Computed values

## NbCo5 [Cmmm]
r2SCAN+rVV10 results
magnetic moment per atom: 1.08 μB per atom

## Mo2RuIr5Al4 [I4/mmm]
LDA results
DOS within ~0.4 eV of E_F: 0.329 states/eV per atom

## Sr2AuSb [Amm2]
PET-OMat-S (machine-learned potential) results
volume per atom: 32.6 Å3/atom

## GaO (gallium monoxide) [Imm2], uniaxially strained by +1% along [010]
PBEsol results
volume per atom: 15.4 Å3/atom